Calculations on the band of the antisymmetric deformation of SiH3 bonded to O (2 modes per cell) at the reacting site after the step O-H* + SiH3(NiPr2) → O-SiH3* + HNiPr2 on α-cristobalite SiO2(101) with 4.9 single silanols per nm² (1.6 nm² cell) with rev-vdW-DF2 (remark: not checked against measurements; the product may have lower forms) yield an infrared intensity I⊥ (per cell, field perpendicular to the surface plane) of 0.3 km/mol.